Computed values

Ag2 F7 Fe1 Mg1 (Imma)
functional: r²SCAN+U and HSE06
remark: has imaginary modes
ε∞: 2.50
n: 1.58
double refraction: 0.016
normal-incidence reflectance below the band gap: 0.051
electronic contribution to the polarizability: 11.5 Å³ per formula unit
ωLO,max: 601 cm^-1

cerussite (lead(II) carbonate)
functional: HSE06
ε∞: 3.67
n: 1.92
double refraction: 0.246
normal-incidence reflectance below the band gap: 0.099
electronic contribution to the polarizability: 7.58 Å³ per formula unit
observed: refractive index = 2.08 (cerussite, at 589 nm, single value), size of the birefringence = 0.274 (cerussite, single crystal, at 589 nm)

columbite-type NiV2O6 (Pbcn)
functional: HSE06
ε∞: 6.28
n: 2.51
double refraction: 0.180
normal-incidence reflectance below the band gap: 0.184
electronic contribution to the polarizability: 13.5 Å³ per formula unit

Ba3 Cr2 S6 (R-3c)
functional: r²SCAN and PBEsol+U
ε∞: 7.56
lattice contribution to the static dielectric constant: 8.43
n: 2.75
double refraction: 0.387
normal-incidence reflectance below the band gap: 0.218
electronic contribution to the polarizability: 43.0 Å³ per formula unit

Ca3Ga2N4 (C2/m)
functional: r²SCAN
ε∞: 5.61
lattice contribution to the static dielectric constant: 9.67
n: 2.37
double refraction: 0.276
normal-incidence reflectance below the band gap: 0.165
electronic contribution to the polarizability: 18.8 Å³ per formula unit

Ge1 O6 Ti1 V1 (P42nm)
functional: HSE06
ε∞: 5.71
n: 2.39
double refraction: 0.129
normal-incidence reflectance below the band gap: 0.168
electronic contribution to the polarizability: 13.0 Å³ per formula unit

Ba2 Cl1 N1 (R-3m)
functional: r²SCAN and r²SCAN+rVV10
ε∞: 4.73
lattice contribution to the static dielectric constant: 30.2
n: 2.18
double refraction: 0.160
normal-incidence reflectance below the band gap: 0.137
electronic contribution to the polarizability: 14.4 Å³ per formula unit

Cd2 Se1 Te1 (R3m)
functional: r²SCAN and r²SCAN+rVV10
ε∞: 7.20
lattice contribution to the static dielectric constant: 3.30
n: 2.68
double refraction: 0.002
normal-incidence reflectance below the band gap: 0.209
electronic contribution to the polarizability: 20.2 Å³ per formula unit

Ca2Sb2S5 (P21/c)
functional: r²SCAN and r²SCAN+rVV10
ε∞: 6.90
lattice contribution to the static dielectric constant: 8.16
n: 2.63
double refraction: 0.206
normal-incidence reflectance below the band gap: 0.201
electronic contribution to the polarizability: 35.8 Å³ per formula unit

Hf1 Mg1 N2 (Pnma)
functional: r²SCAN
ε∞: 5.81
lattice contribution to the static dielectric constant: 13.3
n: 2.41
double refraction: 0.227
normal-incidence reflectance below the band gap: 0.171
electronic contribution to the polarizability: 7.64 Å³ per formula unit

NaNbO2 (P63/mmc)
functional: HSE06
ε∞: 7.68
n: 2.77
double refraction: 1.357
normal-incidence reflectance below the band gap: 0.221
electronic contribution to the polarizability: 7.18 Å³ per formula unit

Co1 K2 O6 Se2 (C2/m)
functional: r²SCAN+U and HSE06
ε∞: 3.03
lattice contribution to the static dielectric constant: 5.34
n: 1.74
double refraction: 0.204
normal-incidence reflectance below the band gap: 0.073
electronic contribution to the polarizability: 15.7 Å³ per formula unit